First-principles data

## cubic copper in Fm3̄m, #225, Ru impurity on the (111) surface, unreconstructed (557) slab with close-packed, square-faceted steps and 12.4 Å terraces, Ru embedded in the outermost layer on step-foot Cu sites at 7.6 Å intervals along the step
RPBE on rescaled PBEsol geometries results
atomic magnetic moment of ruthenium: 0.0 μB

## tetragonal iridium oxide in P4₂/mnm, #136, ruthenium substitutional on oxygen
optB86b-vdW on r²SCAN geometries results
atomic magnetic moment of ruthenium: 0.34 μB